r²SCAN-D4//PBE0-D3(BJ) gives the gas-phase reaction SnH3F → SnH2 + HF (remark: not checked against measurements) a ΔrH(298 K) of 146.1 kJ mol⁻¹. ωB97M-V//ωB97X-D3(BJ) gives the gas-phase formation of CuI and AlClI₂ from CuCl and AlI₃ via ligand exchange (remark: not checked against measurements) a reaction enthalpy ΔH_r (298 K) of -53.0 kJ mol⁻¹, a molar Gibbs energy change on reaction at 100 °C and a pressure of 1 bar of -57.5 kJ mol⁻¹, a molar Gibbs energy change on reaction at 200 °C and a pressure of 1 bar of -58.9 kJ mol⁻¹, a molar Gibbs energy change on reaction at 300 °C and a pressure of 1 bar of -60.4 kJ mol⁻¹ and a molar Gibbs energy change on reaction at 400 °C and a pressure of 1 bar of -62.0 kJ mol⁻¹. r²SCAN-D4//ωB97X-D3(BJ) gives the gas-phase formation of SiCl(CH₃)₂(OCHO) and CH₄ from SiCl(CH₃)₃ and HCOOH by protonolysis a reaction enthalpy ΔH_r (298 K) of -99.5 kJ mol⁻¹. optB88-vdW//PBE0-D3(BJ) predicts that the gas-phase reaction AlH(CH3)Br → Al(CH3) + HBr (remark: the same calculation in ωB97M-V missed its lab check) has a heat of reaction, ΔH, at 298 K of 262.5 kJ mol⁻¹. RPBE//PBE0-D3(BJ) predicts that the gas-phase reaction SiCl3CH2CHCH2 → CH2CHCH2Cl + SiCl2 (remark: not checked against measurements) has a heat of reaction, ΔH, at 298 K of 253.0 kJ mol⁻¹. r²SCAN-D4//PBE0-D3(BJ) predicts that the gas-phase reaction BiH2Br → BiH + HBr (remark: not checked against measurements; spin-orbit coupling is treated only roughly) has a ΔrH(298 K) of 93.2 kJ mol⁻¹. PBE0-D3(BJ) gives the gas-phase reaction PH2(OH) → PH + H2O (remark: not checked against measurements) a ΔrH(298 K) of 196.3 kJ mol⁻¹ and a reaction entropy at 298 K and 1 bar of 134 J/(mol K). optB88-vdW//PBE0-D3(BJ) gives the gas-phase reaction Al(N(CH3)2)2Br → Al(N(CH3)2)2 + Br (remark: not checked against measurements) a heat of reaction, ΔH, at 298 K of 417.3 kJ mol⁻¹. ωB97M-V//PBE0-D3(BJ) gives the gas-phase reaction In(NHMe)3 → InH(NHMe)2 + HN=CH2 (remark: not checked against measurements) a ΔrH(298 K) of 90.7 kJ mol⁻¹, a reaction Gibbs free energy at 298 K and 1 bar of 41 kJ mol⁻¹, a reaction Gibbs free energy at 500 K and 1 bar of 7 kJ mol⁻¹ and a reaction Gibbs free energy at 700 K and 1 bar of -28 kJ mol⁻¹. r²SCAN-D4//PBE0-D3(BJ) predicts that the gas-phase reaction WEt6 → WHEt5 + C2H4 (remark: not checked against measurements) has a ΔrH(298 K) of 67.7 kJ mol⁻¹. RPBE//PBE0-D3(BJ) predicts that the gas-phase reaction SiBrCl3 → SiCl3 + Br has a heat of reaction, ΔH, at 298 K of 332.4 kJ mol⁻¹. ωB97M-V//PBE0-D3(BJ) gives the gas-phase reaction WOBr4 → WOBr3 + Br (remark: not checked against measurements) a heat of reaction, ΔH, at 298 K of 178.0 kJ mol⁻¹. r²SCAN-D4//PBE0-D3(BJ) gives the gas-phase reaction Ti(OEt)4 + NH3 → Ti(NH2)(OEt)3 + EtOH (remark: not checked against measurements) a ΔrH(298 K) of 73.3 kJ mol⁻¹. PBE0-D3(BJ) gives the gas-phase reaction MoOBr → MoBr + O (remark: not checked against measurements) a heat of reaction, ΔH, at 298 K of 574.2 kJ mol⁻¹ and a reaction entropy at 298 K and 1 bar of 119 J/(mol K). ωB97M(2)//PBE0-D3(BJ) predicts that the gas-phase reaction SiFI3 → SiFI + I2 (remark: not checked against measurements) has a heat of reaction, ΔH, at 298 K of 282.2 kJ mol⁻¹. ωB97M-V//PBE0-D3(BJ) predicts that the gas-phase reaction Rh(Me-amd)(CO)2 + H2 → RhH(CO)2 + HMe-amd (Me-amd: N,N'-dimethylacetamidinato) (remark: not checked against measurements) has a ΔrH(298 K) of 114.4 kJ mol⁻¹, a reaction Gibbs free energy at 298 K and 1 bar of 94 kJ mol⁻¹, a reaction Gibbs free energy at 500 K and 1 bar of 77 kJ mol⁻¹ and a reaction Gibbs free energy at 700 K and 1 bar of 62 kJ mol⁻¹. CCSD(T)//PBE0-D3(BJ) gives the gas-phase reaction SiI3N(C(CH3)(NCH3))(CH3) → CH3NC(CH3)NCH2 + SiHI3 (remark: not checked against measurements) a heat of reaction, ΔH, at 298 K of 211.0 kJ mol⁻¹. CCSD(T)//PBE0-D3(BJ) predicts that the gas-phase reaction Sn(vinyl)Cl3 → SnHCl3 + C2H2 (remark: not checked against measurements) has a ΔrH(298 K) of 169.2 kJ mol⁻¹. CCSD(T)//PBE0-D3(BJ) predicts that the gas-phase reaction CH2CCHC(CH2)OH → CH2C(OH)CHCCH + H (remark: not checked against measurements) has a heat of reaction, ΔH, at 298 K of 348.4 kJ mol⁻¹. ωB97M(2)//PBE0-D3(BJ) predicts that the gas-phase reaction La(iPr)3 → LaH(iPr)2 + propene (remark: not checked against measurements) has a ΔrH(298 K) of 111.7 kJ mol⁻¹. ωB97M-V//ωB97X-D3(BJ) gives the gas-phase protolysis Rh(CH2CHCH2)(CO)2 + HCl → RhCl(CO)2 + CH3CHCH2 (remark: this method missed its lab check on transition metals' reaction enthalpies) a reaction enthalpy ΔH_r (298 K) of 28.7 kJ mol⁻¹, a molar Gibbs energy change on reaction at 100 °C and a pressure of 1 bar of 11.4 kJ mol⁻¹, a molar Gibbs energy change on reaction at 200 °C and a pressure of 1 bar of 6.8 kJ mol⁻¹, a molar Gibbs energy change on reaction at 300 °C and a pressure of 1 bar of 2.4 kJ mol⁻¹ and a molar Gibbs energy change on reaction at 400 °C and a pressure of 1 bar of -1.8 kJ mol⁻¹. ωB97M(2)//PBE0-D3(BJ) gives the gas-phase reaction Zn(NEtMe)2 + HF → ZnF(NEtMe) + HNEtMe (remark: not checked against measurements) a ΔrH(298 K) of -50.9 kJ mol⁻¹. PW6B95-D3(BJ)//ωB97X-D3(BJ) gives the gas-phase reaction MoO2Br2 + SiF(OH)(OSiH3)2 → MoO(OSiF(OSiH3)2)(OH)Br2 (second reactant: a molecular model of a silanol beside a fluoride; surface modeled: silica) (remark: not checked against measurements) a reaction enthalpy ΔH_r (298 K) of -30.5 kJ mol⁻¹. ωB97M(2)//PBE0-D3(BJ) gives the gas-phase reaction Mo(NEtMe)4 → Mo(NHMe)(NEtMe)3 + C2H4 (remark: not checked against measurements) a ΔrH(298 K) of 92.2 kJ mol⁻¹. rev-vdW-DF2//PBE0-D3(BJ) predicts that the gas-phase reaction Ir(Me-amd)(CO)2 → Ir(Me-amd)(CO) + CO (Me-amd: N,N'-dimethylacetamidinate) (remark: not checked against measurements) has a heat of reaction, ΔH, at 298 K of 286.3 kJ mol⁻¹. r²SCAN-D4//PBE0-D3(BJ) predicts that the gas-phase reaction Mo(PhEt)2 → Mo(PhEt) + PhEt (PhEt: ethylbenzene) (remark: not checked against measurements) has a heat of reaction, ΔH, at 298 K of 355.3 kJ mol⁻¹. PW6B95-D3(BJ)//ωB97X-D3(BJ) predicts that the gas-phase ligand exchange TiCpCl3 + AlH3 → TiHCpCl2 + AlH2Cl (remark: not checked against measurements) has a reaction enthalpy ΔH_r (298 K) of -9.7 kJ mol⁻¹. ωB97M(2)//PBE0-D3(BJ) predicts that the gas-phase reaction InMe2(NEtMe) → InMe2(NHMe) + C2H4 (remark: not checked against measurements) has a ΔrH(298 K) of 81.5 kJ mol⁻¹. rev-vdW-DF2//PBE0-D3(BJ) gives the gas-phase reaction Mo(PF3)6 → Mo(PF3)5 + PF3 (remark: the same calculation in ωB97M-V missed its lab check) a heat of reaction, ΔH, at 298 K of 161.9 kJ mol⁻¹. ωB97M-V//PBE0-D3(BJ) gives the gas-phase reaction IrBr3 + H2 → IrHBr2 + HBr (remark: not checked against measurements; a ground state's spin is unsure) a ΔrH(298 K) of -9.6 kJ mol⁻¹, a reaction Gibbs free energy at 298 K and 1 bar of -18 kJ mol⁻¹, a reaction Gibbs free energy at 500 K and 1 bar of -23 kJ mol⁻¹ and a reaction Gibbs free energy at 700 K and 1 bar of -29 kJ mol⁻¹. PBE0-D3(BJ)//ωB97X-D3(BJ) predicts that Pt(CH₃)₂(CO) + H₂ → PtH₂(CH₃)₂(CO) (gas phase, oxidative addition) (remark: the same calculation in ωB97M-V missed its lab check on transition metals' reaction enthalpies; a species has a lower, rearranged form; strong spin-orbit coupling is left out; a species is a high-lying triplet, not what would really form) has a reaction enthalpy ΔH_r (298 K) of 170.7 kJ mol⁻¹. ωB97M-V//PBE0-D3(BJ) gives the gas-phase reaction Al(CH3CH(CH2)CH3)2(CH3O) → Al(CH3CH(CH2)CH3)2 + CH3O (remark: not checked against measurements) a heat of reaction, ΔH, at 298 K of 490.2 kJ mol⁻¹.